alpha-quartz GeO2 (space group P3121), Zn on Ge's site by r²SCAN (remark: this charge state isn't settled) -> distance from the Zn atom to its nearest neighbour, O (charge +4) 2.00 Å, displacement of the Zn atom from the lattice site (charge +4) 2.47 Å, distance from the Zn atom to its nearest neighbour, O (charge +3) 1.90 Å, displacement of the Zn atom from the lattice site (charge +3) 2.28 Å, distance from the Zn atom to its nearest neighbour, O (charge +2) 1.84 Å, displacement of the Zn atom from the lattice site (charge +2) 2.12 Å
zircon-type hafnium orthosilicate, zinc in an interstitial position by HSE06 (remark: this charge state isn't settled) -> distance from the Zn atom to its nearest neighbour, O (charge +2) 1.90 Å, distance from the Zn atom to its nearest neighbour, O (charge 0) 1.82 Å, distance from the Zn atom to its nearest neighbour, O (charge -2) 1.88 Å, distance from the Zn atom to its nearest neighbour, O (charge -4) 1.87 Å
LiNbO3-type lithium metatantalate, zinc dopant on a tantalum site by r²SCAN (remark: this charge state isn't settled) -> distance from the Zn atom to its nearest neighbour, O (charge +2) 1.84 Å, displacement of the Zn atom from the lattice site (charge +2) 0.99 Å, distance from the Zn atom to its nearest neighbour, O (charge -2) 2.00 Å, displacement of the Zn atom from the lattice site (charge -2) 0.05 Å, distance from the Zn atom to its nearest neighbour, O (charge -3) 2.01 Å, displacement of the Zn atom from the lattice site (charge -3) 0.04 Å
α-quartz SiO2 (space group P3221), Zn on Si's site by r²SCAN -> distance from the Zn atom to its nearest neighbour, O (charge -1) 1.82 Å, displacement of the Zn atom from the lattice site (charge -1) 0.13 Å, distance from the Zn atom to its nearest neighbour, O (charge -2) 1.91 Å, displacement of the Zn atom from the lattice site (charge -2) 0.20 Å
trigonal LN, zinc dopant on a lithium site by DD-RSH-CAM -> distance from the Zn atom to its nearest neighbour, O (charge +1) 2.03 Å, displacement of the Zn atom from the lattice site (charge +1) 0.02 Å, distance from the Zn atom to its nearest neighbour, O (charge 0) 2.04 Å, displacement of the Zn atom from the lattice site (charge 0) 0.03 Å
tetragonal lead titanium oxide (space group P4mm), zinc dopant on a titanium site by DD-RSH-CAM -> distance from the Zn atom to its nearest neighbour, O (charge 0) 1.98 Å, displacement of the Zn atom from the lattice site (charge 0) 0.14 Å, distance from the Zn atom to its nearest neighbour, O (charge -1) 1.99 Å, displacement of the Zn atom from the lattice site (charge -1) 0.02 Å, distance from the Zn atom to its nearest neighbour, O (charge -2) 1.94 Å, displacement of the Zn atom from the lattice site (charge -2) 0.18 Å
tetragonal barium titanium oxide (space group P4mm), zinc in an interstitial position by DD-RSH-CAM (remark: the perfect host is probably unstable at 0 K) -> distance from the Zn atom to its nearest neighbour, O (charge +2) 1.95 Å, distance from the Zn atom to its nearest neighbour, O (charge +1) 1.94 Å
ferroelectric orthorhombic zirconium oxide, zinc in an interstitial position by HSE06 (remark: this charge state isn't settled) -> distance from the Zn atom to its nearest neighbour, O (charge +2) 1.91 Å, distance from the Zn atom to its nearest neighbour, O (charge 0) 1.96 Å, distance from the Zn atom to its nearest neighbour, O (charge -1) 1.99 Å, distance from the Zn atom to its nearest neighbour, O (charge -2) 1.99 Å